Formula; Method; min. Rh-Rh interatomic distance, d_min [Å]
Σ3 (44-5)/(-2-27) [1-10] asymmetric tilt grain boundary in rhodium, fcc phase; r2SCAN meta-GGA; 2.54